ScGaAl intermetallic (Pnma), (001) facet, 7.9 Å film | DFT-LDA | calculated energy gap: 0.00 eV
potassium rhodium telluride KRhTe2 (P-3m1), (10-10) facet, 10.6 Å film | r2SCAN+D3(BJ) | conduction band minimum below the vacuum level: 4.00 eV
ScCrO4 (I41/amd), Mn substituting for Cr, 1 in 6 | r2SCAN meta-GGA (remark: doubtful) | spin polarization around the Fermi energy: 99.45 % | total magnetic moment per cell: 7 μ_B
cerium copper silicide CeCu2Si2 (I4/mmm), (100) facet, 4.0 Å film | MS-PBEl | near-Fermi-level density of states (DOS, window half-width ≈ 0.2 eV): 1.902 states/eV per atom
Sr2Ca6Ir intermetallic (Fm-3m), Pt replacing Ir, 1 in 4 | r2SCAN meta-GGA | unit-cell edge length a: 11.44 Å | average distance from the impurity site to the 6 nearest atoms: 2.821 Å | volume change per atom: 0.083 %
InAuNiSn intermetallic (C2/m) | r2SCAN+rVV10 | near-Fermi-level density of states (DOS, window half-width ≈ 0.2 eV): 0.451 states/eV per atom
Mo2SSeTe2, neutral Se-site vacancy in a sheet, 36-atom cell | HSE06 hybrid DFT | calculated widest band gap in the vicinity of the Fermi level: 1.323 eV | calculated electronic gap between occupied and empty levels: 1.323 eV
HgZnC4N4Se4 (P1), neutral N interstitial, 28-atom cell, from the pure elements | HSE06 hybrid DFT | formation energy: 3.33 eV
Y2ZrSb3 (I4/mmm), (001) surface, 9.0 Å film | DFT-LDA | vacuum work function: 3.58 eV
magnesium vanadium oxide MgV2O5 (Cmcm), Cd replacing vanadium, 12.5% Cd | mBEEF | total magnetic moment per cell: 5 μ_B | maximum local spin moment: 1.035 μ_B
ScNiSn intermetallic (P-62m) | MACE-MPA-0 (machine-learned potential) | E_f: -0.65 eV/atom
SrCa4S5 (C2/m), neutral Ca vacancy (site 2 of 2), 30-atom cell, from the pure elements | DFT (PBEsol) (remark: doubtful) | formation energy: 7.53 eV
hexagonal B2Ti, Br replacing B, 1 in 16 | r2SCAN meta-GGA | unit-cell edge length a: 3.110 Å | c: 3.294 Å | average distance from the impurity site to the 3 nearest atoms: 2.117 Å | volume change per atom: 7.690 %
TaNi4Ga intermetallic (C2/m) | r2SCAN meta-GGA | calculated energy gap: 0.00 eV
MnPd4 intermetallic (I4/m), (001) facet, 3.9 Å film | HLE17 (remark: not the ground state) | near-Fermi-level density of states (DOS, window half-width ≈ 0.2 eV): 0.349 states/eV per atom | spin polarization around the Fermi energy: 11.60 % | maximum local spin moment: 4.419 μ_B
scandium indium selenide ScIn2Se4 (R-3m) | HSE06+D3(BJ) | near-Fermi-level density of states (DOS, window half-width ≈ 0.2 eV): 0.432 states/eV per atom